DFT results

In2Li2GeS6 (Cc), electrons as charge carriers
functional: HSE06+SOC
largest ratio of power factor to scattering time at 300 K: 2.7 ×10¹⁰ W/(m K² s)
largest ratio of power factor to scattering time at 600 K: 7.5 ×10¹⁰ W/(m K² s)
largest ratio of power factor to scattering time at 900 K: 13 ×10¹⁰ W/(m K² s)

HgCu2SiSe4 (I-42m), hole-type charge carriers
functional: r2SCAN+SOC
remark: The undoped crystal's own electrons and holes change the coefficient by 10 μV/K or more up to 10¹⁸ per cm³ at 300 K, up to 10¹⁹ at 600 K and up to 10²⁰ at 900 K, and the second set's often at heavier doping and lower temperature too. Those values, of which some even have their sign reversed, hang on the gap, and on giving electrons and holes the same relaxation time. r2SCAN usually makes a gap too narrow. HSE06 gives these bands a gap of 0.88 eV
peak thermoelectric power factor per relaxation time at 300 K for a thermopower magnitude of 100 μV/K or more: 16 ×10¹⁰ W/(m K² s)

orthorhombic lithium magnesium nitride, electrons as charge carriers
functional: HSE06+SOC
largest ratio of power factor to scattering time at 300 K: 9.3 ×10¹⁰ W/(m K² s)
largest ratio of power factor to scattering time at 600 K: 28 ×10¹⁰ W/(m K² s)
largest ratio of power factor to scattering time at 900 K: 51 ×10¹⁰ W/(m K² s)

Al2AuCuTe4 (I-4), electrons as charge carriers
functional: r2SCAN+SOC
peak thermoelectric power factor per relaxation time at 300 K for a thermopower magnitude of 100 μV/K or more: 1.3 ×10¹⁰ W/(m K² s)
peak thermoelectric power factor per relaxation time at 600 K for a thermopower magnitude of 100 μV/K or more: 43 ×10¹⁰ W/(m K² s)

MoO2Cl2·H2O (Pmn21), hole-type charge carriers
functional: r2SCAN+SOC
largest ratio of power factor to scattering time at 300 K: 21 ×10¹⁰ W/(m K² s)
largest ratio of power factor to scattering time at 600 K: 27 ×10¹⁰ W/(m K² s)
largest ratio of power factor to scattering time at 900 K: 26 ×10¹⁰ W/(m K² s)

AgCoS2 (R-3m), holes
functional: r2SCAN+SOC
remark: The undoped crystal's own electrons and holes change the coefficient by 10 μV/K or more up to 10¹⁹ per cm³ at 600 K and up to 10²⁰ at 900 K, and the second set's often at heavier doping and lower temperature too. Those values, of which some even have their sign reversed, hang on the gap, and on giving electrons and holes the same relaxation time. r2SCAN usually makes a gap too narrow. HSE06 gives these bands a gap of 1.23 eV
largest ratio of power factor to scattering time at 300 K: 11 ×10¹⁰ W/(m K² s)
largest ratio of power factor to scattering time at 600 K: 27 ×10¹⁰ W/(m K² s)
largest ratio of power factor to scattering time at 900 K: 43 ×10¹⁰ W/(m K² s)

Ga2Te3 (digallium tritelluride) (Imm2), electrons as charge carriers
functional: r2SCAN+SOC
remark: The undoped crystal's own electrons and holes change the coefficient by 10 μV/K or more up to 10¹⁸ per cm³ at 600 K and up to 10¹⁹ at 900 K, and the second set's often at heavier doping and lower temperature too. Those values hang on the gap, and on giving electrons and holes the same relaxation time. r2SCAN usually makes a gap too narrow. HSE06 gives these bands a gap of 0.92 eV
largest ratio of power factor to scattering time at 300 K: 15 ×10¹⁰ W/(m K² s)
largest ratio of power factor to scattering time at 600 K: 49 ×10¹⁰ W/(m K² s)
largest ratio of power factor to scattering time at 900 K: 88 ×10¹⁰ W/(m K² s)

ZnInGaTe2Se2 (P1), holes
functional: HSE06+SOC
largest ratio of power factor to scattering time at 300 K: 7.1 ×10¹⁰ W/(m K² s)
largest ratio of power factor to scattering time at 600 K: 23 ×10¹⁰ W/(m K² s)
largest ratio of power factor to scattering time at 900 K: 38 ×10¹⁰ W/(m K² s)

CaYAlO4 (calcium yttrium aluminate) (I4mm), electrons as charge carriers
functional: r2SCAN+SOC
largest ratio of power factor to scattering time at 300 K: 3.3 ×10¹⁰ W/(m K² s)
largest ratio of power factor to scattering time at 600 K: 9.0 ×10¹⁰ W/(m K² s)
largest ratio of power factor to scattering time at 900 K: 16 ×10¹⁰ W/(m K² s)

BaGeB2S6 (P1), electrons as charge carriers
functional: HSE06+SOC
largest ratio of power factor to scattering time at 300 K: 12 ×10¹⁰ W/(m K² s)
largest ratio of power factor to scattering time at 600 K: 24 ×10¹⁰ W/(m K² s)
largest ratio of power factor to scattering time at 900 K: 29 ×10¹⁰ W/(m K² s)

MgCdSe2 (Pmc21), holes
functional: r2SCAN+SOC
largest ratio of power factor to scattering time at 300 K: 7.2 ×10¹⁰ W/(m K² s)
largest ratio of power factor to scattering time at 600 K: 19 ×10¹⁰ W/(m K² s)
largest ratio of power factor to scattering time at 900 K: 35 ×10¹⁰ W/(m K² s)

Cu2Mg2Ca3As4 (P-3m1), electrons as charge carriers
functional: HSE06+SOC
largest ratio of power factor to scattering time at 300 K: 14 ×10¹⁰ W/(m K² s)
largest ratio of power factor to scattering time at 600 K: 36 ×10¹⁰ W/(m K² s)
largest ratio of power factor to scattering time at 900 K: 69 ×10¹⁰ W/(m K² s)